{"formula": "MnNi5P", "sg": "P4/mmm, No. 123", "case": "neutral antisite nickel on the phosphorus sublattice (Ni_P), 28-atom cell", "xc": "r2SCAN", "density of states within about 0.4 eV of the Fermi level [states/eV per atom]": 0.748, "spin polarisation near the Fermi level [%]": -23.43, "net spin moment of the cell [μB]": 21.42, "largest spin moment on one atom [μB]": 3.703}
{"formula": "AgCu2Al4", "sg": "R-3m, No. 166", "case": "neutral silver-site vacancy (V_Ag), 28-atom cell", "xc": "r²SCAN+SOC", "density of states within about 0.4 eV of the Fermi level [states/eV per atom]": 0.273}
{"formula": "Rh15Ir2Pt19", "sg": "Cm, No. 8", "case": "middle pair", "xc": "r²SCAN+SOC", "density of states within about 0.4 eV of the Fermi level [states/eV per atom]": 1.433}
{"formula": "Ba2EuSbO6", "sg": "Fm-3m, No. 225", "case": "cesium-on-barium substitution (Cs_Ba), 1 in 8", "xc": "r2SCAN", "density of states within about 0.4 eV of the Fermi level [states/eV per atom]": 0.340, "spin polarisation near the Fermi level [%]": 95.22, "net spin moment of the cell [μB]": 23, "largest spin moment on one atom [μB]": 5.942}
{"formula": "CoNiP", "sg": "P4/nmm", "xc": "vdW-DF2", "density of states within about 0.4 eV of the Fermi level [states/eV per atom]": 0.392}
{"formula": "VMnCoSi", "sg": "F-43m, No. 216", "case": "niobium-on-vanadium substitution (Nb_V), 1 in 8", "xc": "r2SCAN", "remark": "doubtful", "density of states within about 0.4 eV of the Fermi level [states/eV per atom]": 0.472, "spin polarisation near the Fermi level [%]": 95.56, "net spin moment of the cell [μB]": 8, "largest spin moment on one atom [μB]": 1.052}
{"formula": "Au2In3Sn", "sg": "P-4m2, No. 115", "xc": "OFR2", "density of states within about 0.4 eV of the Fermi level [states/eV per atom]": 0.347}
{"formula": "Zr5Ru", "sg": "P4/mmm, No. 123", "case": "hafnium-on-zirconium substitution (Hf_Zr) (site 3 of 3), 1 in 20", "xc": "PBEsol", "density of states within about 0.4 eV of the Fermi level [states/eV per atom]": 1.106}
{"formula": "NiAs-type titanium monosulfide", "xc": "r²SCAN+SOC", "density of states within about 0.4 eV of the Fermi level [states/eV per atom]": 0.612}
{"formula": "HfNb5C3N3", "sg": "P3m1, No. 156", "case": "neutral carbon-site vacancy (V_C) (site 3 of 3), 48-atom cell", "xc": "vdW-DF3-opt1", "density of states within about 0.4 eV of the Fermi level [states/eV per atom]": 0.350}
{"formula": "TiPd12Sn3", "sg": "P4/mmm, No. 123", "case": "neutral antisite tin on the palladium sublattice (Sn_Pd) (site 5 of 5), 32-atom cell", "xc": "optB88-vdW", "density of states within about 0.4 eV of the Fermi level [states/eV per atom]": 0.406}
{"formula": "Cu3Au-type NbIr3", "xc": "r²SCAN+SOC", "density of states within about 0.4 eV of the Fermi level [states/eV per atom]": 0.410}
{"formula": "TaW3S4Se4", "sg": "Cm, No. 8", "xc": "rVV10", "density of states within about 0.4 eV of the Fermi level [states/eV per atom]": 0.296}
{"formula": "ordered Sn0.25Ge0.75", "sg": "R-3m, No. 166", "xc": "r2SCAN", "density of states within about 0.4 eV of the Fermi level [states/eV per atom]": 0.055}
{"formula": "Ca3ZnAl3Sn2", "sg": "P31m, No. 157", "xc": "r2SCAN", "density of states within about 0.4 eV of the Fermi level [states/eV per atom]": 0.320}
{"formula": "WTiMo2S8", "sg": "Pmm2, No. 25", "case": "rhenium-on-molybdenum substitution (Re_Mo) (site 2 of 2), 1 in 4", "xc": "rVV10", "density of states within about 0.4 eV of the Fermi level [states/eV per atom]": 0.262}